DFT results

According to DFT-r2SCAN, tin impurity atoms dissolved in Ta₂N (ditantalum nitride) (P3̄1m) (chemical potentials bounded by the elemental phases or spontaneous vacancy formation, competing compounds not considered) (remark: this method missed its lab check; this route is in doubt) has an equilibrium activation energy of diffusion by Ta vacancies, from its most stable site (Ta-rich) of 5.92 eV and an equilibrium activation energy of diffusion by Ta vacancies, from its most stable site (N-rich) of 4.38 eV.
According to RPBE on r2SCAN geometries, copper impurity atoms dissolved in TaSi₂ (tantalum disilicide) (P6₂22) (chemical potentials bounded by the elemental phases or spontaneous vacancy formation, competing compounds not considered) (remark: the same calculation in r2SCAN missed its lab check; this route is in doubt) has an equilibrium activation energy of diffusion by Ta vacancies, from its most stable site (Ta-rich) of 10.95 eV and an equilibrium activation energy of diffusion by Ta vacancies, from its most stable site (Si-rich) of 7.62 eV.